Simulation summary

Calculations on BH(ads) → B(ads) + H(ads) on Mo(110) at 8.9 nm⁻² Cl precoverage (slab area 1.12 × 10⁻¹⁴ cm² per cell) with harmonic transition-state theory on RPBE//rev-vdW-DF2 (remark: the surface itself rearranges; the layer rearranges into a higher form than its reference, and a lower one may exist; an adsorbed atom has sunk below the surface; the barrier may be too high, as the path starts above the reactants' lowest state) yield a log10 of the reverse rate constant in s⁻¹ at 300 °C, per site at unit coverages of 4.3. Calculations on the dissociation of adsorbed SiH3I into adsorbed SiH2I and adsorbed H on the Ru/Si-terminated (110) surface of CsCl-type RuSi with harmonic transition-state theory on optB88-vdW//rev-vdW-DF2 (remark: the same calculation in rev-vdW-DF2 missed its lab check on barriers; it probably has a faster way to split) yield a log10 of the reverse rate constant in s⁻¹ at 300 °C, per site at unit coverages of 8.8 and a log10 of the fraction of gas-phase collisions with the surface that lead to reaction at 300 °C of 0.0.